First-principles data

1. ordered In₀.₅Al₀.₅As₀.₂₅Sb₀.₇₅ (Pmm2, #25): DFT (PBEsol) calculated largest spacing between adjacent energy levels near the Fermi level 0.312 eV, calculated ε(lowest unoccupied) − ε(highest occupied) 0.312 eV
2. ordered CdSe₀.₆₂₅Te₀.₃₇₅ (Cm, #8), point defect V_Cd⁰ (site 7 of 8), supercell of 32 atoms: DFT (PBEsol) calculated largest spacing between adjacent energy levels near the Fermi level 0.587 eV, calculated ε(lowest unoccupied) − ε(highest occupied) 0.000 eV